compound & symmetry & method & remark & volume [Å³/atom] \\
\hline
cubic TaCo & #221 & MACE-MPA-0 (machine-learned potential) & not the ground state & 14.3 \\